orthorhombic MgZrGe (Pnma, no. 62), compare: mixture; LDA; volume in the local-density approximation 18.03 Å^3/atom; energy of formation ΔE_f (DFT-LDA) -0.567 eV/atom